Simulation summary

At the GGA-PBEsol level, VFeB2 [Amm2, #38] (at 10 GPa) shows a mean density of states in a window of roughly ±0.2 eV centred on EF of 0.537 states/eV per atom, a mean Fermi velocity ⟨vF⟩ of 3.220 10⁵ m/s, a spin polarization near EF of -12.11 % and a highest spin moment of any atom of 1.447 Bohr magnetons.
At the GGA-PBEsol level, WNi6Zn [P4/mmm] (+2% biaxial strain in the (001) plane) shows a mean density of states in a window of roughly ±0.2 eV centred on EF of 0.310 states/eV per atom, a strain energy of 8.019 meV per atom and an avg. in-plane stress (+ = tension) of 5.471 GPa.
According to HISS, TiZrIn [I4mm] has a mean density of states in a window of roughly ±0.2 eV centred on EF of 0.421 states/eV per atom and a mean Fermi velocity ⟨vF⟩ of 4.979 10⁵ m/s.
According to r2SCAN+rVV10, BaCrF6 [R-3m, #166] (+0.5% biaxial strain in the (0001) plane) (remark: doubtful: the run may have ended in a false, metastable or unconverged electronic or spin state) has a mean density of states in a window of roughly ±0.2 eV centred on EF of 0.632 states/eV per atom and a spin polarization near EF of 100 %.
According to r²SCAN, Ba2ZnIn [Fm-3m, #225] has a mean density of states in a window of roughly ±0.2 eV centred on EF of 0.793 states/eV per atom and a mean Fermi velocity ⟨vF⟩ of 4.620 10⁵ m/s.
At the MGGAC level, Fe3CoNi2 [P4/mmm] shows a mean density of states in a window of roughly ±0.2 eV centred on EF of 0.626 states/eV per atom, a spin polarization near EF of -56.35 % and a highest spin moment of any atom of 2.922 Bohr magnetons.
At the GGA-PBEsol level, LaAgTe [P4/nmm, #129] (+0.75% uniaxial strain along [100]) shows a mean density of states in a window of roughly ±0.2 eV centred on EF of 0.264 states/eV per atom, a strain energy of 0.172 meV per atom and a σ_uniaxial (tensile > 0) of 0.258 GPa.
According to PBEsol+SOC, IrNiCu2 [Pmm2, #25] has a mean density of states in a window of roughly ±0.2 eV centred on EF of 1.154 states/eV per atom.
According to OFR2, V2TaC2 [C2/c] has a mean density of states in a window of roughly ±0.2 eV centred on EF of 0.542 states/eV per atom.
At the optB86b-vdW level, InAlP2 [Pmmn, #59] shows a mean density of states in a window of roughly ±0.2 eV centred on EF of 0.457 states/eV per atom.
At the GGA-PBEsol level, CaPdAlSi2 [I-4m2] (+3.6% biaxial strain in the (100) plane, other dimensions held) shows a mean density of states in a window of roughly ±0.2 eV centred on EF of 0.226 states/eV per atom, a strain energy of 32.04 meV per atom and an avg. in-plane stress (+ = tension) of 7.627 GPa.
At the rVV10 level, NiPtAl2 [P4/mmm] (+0.8% uniaxial strain along [001]) shows a mean density of states in a window of roughly ±0.2 eV centred on EF of 0.448 states/eV per atom, a mean Fermi velocity ⟨vF⟩ of 6.252 10⁵ m/s, a strain energy of 0.258 meV per atom and a σ_uniaxial (tensile > 0) of 0.577 GPa.
According to r²SCAN, Mo3W5 [C2, #5] (on the lattice of Nb3W5) has a mean density of states in a window of roughly ±0.2 eV centred on EF of 0.474 states/eV per atom.
At the HSE level, Sr2Cu2Al [Immm, #71] shows a mean density of states in a window of roughly ±0.2 eV centred on EF of 0.459 states/eV per atom, a shear modulus (VRH average) of 17.94 GPa, a Hill-averaged Young's modulus of 45.24 GPa, a Poisson's ratio (Voigt–Reuss–Hill average) of 0.261, a longitudinal sound velocity vl (polycrystalline) of 3.617 km/s and an aggregate shear-wave velocity VS of 2.056 km/s.
At the r²SCAN level, Ta5NbC4 [P4/m] (at 6 GPa) shows a mean density of states in a window of roughly ±0.2 eV centred on EF of 0.388 states/eV per atom.
At the optB86b-vdW level, RuGa2Al6 [P-62m] shows a mean density of states in a window of roughly ±0.2 eV centred on EF of 0.284 states/eV per atom.